Within r²SCAN+D3(BJ), WO2 [I41/amd] (remark: doubtful) is found to have a near-Fermi-level density of states (DOS, window half-width ≈ 0.2 eV) of 0.272 states/eV per atom and a ΔE relative to R3m of 153.5 meV/atom. LaIr2In2 [I4/mmm] was studied in hybrid DFT (HSE06), where its near-Fermi-level density of states (DOS, window half-width ≈ 0.2 eV) equals 0.429 states/eV per atom. Within DFT (PBEsol), CrB-type ZrSi is found to have a near-Fermi-level density of states (DOS, window half-width ≈ 0.2 eV) of 0.268 states/eV per atom and a mean Fermi speed of 4.922 10⁵ m/s. RhCuAl4 [C2/m] was studied in BEEF-vdW, where its near-Fermi-level density of states (DOS, window half-width ≈ 0.2 eV) equals 0.299 states/eV per atom.